optB88-vdW//rev-vdW-DF2 predicts that the reaction H2O* + Cl* → HCl* + OH* on Rh(111) precovered with 6.0 Cl per nm² (1.01 nm² cell) (remark: the same calculation in rev-vdW-DF2 missed its lab check on clean surfaces' barriers; the barrier may be too high, as the path starts above the reactants' lowest state; the clean surface's value is doubtful) has a change in apparent activation energy relative to the clean surface, both measured from the gas phase of 0.40 eV.

optB88-vdW//rev-vdW-DF2 gives the reaction AlFI* → AlF* + I* on Al/Ni-terminated NiAl(110) (remark: this method puts whole depositions too far uphill) a ΔE_rxn (species adsorbed separately) of 0.06 eV.